compound & functional & remark & log10 of the desorption rate constant in s⁻¹ (200 °C) & log10 of the desorption rate constant in s⁻¹ (300 °C) & log10 of the desorption rate constant in s⁻¹ (400 °C) \\
\hline
AlCp adsorbed on Al-terminated D023-ZrAl3(110) & detailed balance with unit sticking on rev-vdW-DF2 & this method missed its lab check on binding energies & -2.1 & 1.0 & 3.2 \\
AlH$_{2}$(CH$_{3}$) on η2-CuAl(001) with mixed Al/Cu termination (cell axes ordered b < c < a) & detailed balance with unit sticking on optB88-vdW//rev-vdW-DF2 & the same calculation in rev-vdW-DF2 missed its lab check on binding energies & -5.4 & -1.5 & 1.3 \\